DFT results

GaBP$_2$ in P3m1 by LDA (remark: doubtful: the gap is so narrow that the bands may be crossed or inverted) -> theoretical direct band gap 0.432 eV
Zn$_2$HfO$_4$ in Imma by HISS -> theoretical direct band gap 5.372 eV, harmonic average of the effective mass of holes over crystal directions 1.326 m_e, shear modulus (VRH average) 69.20 GPa, VRH-averaged elastic modulus E 182.8 GPa, VRH Poisson's ratio 0.321, longitudinal acoustic velocity (polycrystalline average) 5.881 km s⁻¹